Computed values

Compound & Space group & Case & Functional & Remark & Result \\
\hline
tetragonal Ti2TaNbC4 & I4/mmm, #139 & neutral missing Ti atom (VTi), 32 atoms per supercell, pure elements as reference & r2SCAN-L & doubtful: it includes the strain energy of another functional's geometry & defect formation energy 6.07 eV \\
PdNiCu2 & R-3m & - & PBEsol+SOC & - & total magnetic moment per atom 0.01 μB per atom \\